DFT results

Hg5SeTe4 [Cm] was studied in SevenNet-0+D3(BJ) (machine-learned potential), where its formation energy equals -0.12 eV per atom. Within r2SCAN, a two-dimensional (2D) nanosheet of ordered SnPtS0.5Se3.5 [Cm] (1 layer) (remark: doubtful: it includes the strain energy of another functional's geometry) is found to have a formation energy of -0.44 eV per atom. GaCd2LiSeS3 [Cm] was studied in MACE-MPA-0 (machine-learned potential), where its formation energy equals -0.82 eV per atom. Within PBEsol, BiHg2ZnI3 [Pm] is found to have a formation energy of -0.30 eV per atom. Within MACE-MPA-0 (machine-learned potential), InBa3O [Pm-3m] is found to have a formation energy of -1.25 eV per atom. Within OFR2, AlV2N [R-3m] (remark: doubtful: it includes the strain energy of another functional's geometry) is found to have a formation energy of -0.84 eV per atom. Within HSE06, ZnAgAu6Ba2 [C2/m] (remark: doubtful: it includes the strain energy of another functional's geometry) is found to have a formation energy of -0.41 eV per atom. Within r2SCAN, ordered Sn0.5Si2.5N4 [F-43m] is found to have a formation energy of -0.83 eV per atom.